compound	space group	method	result	experimental value
chalcopyrite-type ZnSiP2	-	vdW-DF2	formation energy -0.34 eV per atom	formation enthalpy = -123.9 kJ/mol
orthorhombic Ba2NaO3 (barium sodium oxide)	Immm	DFT (PBEsol)	volume 18.0 Å³ per atom	-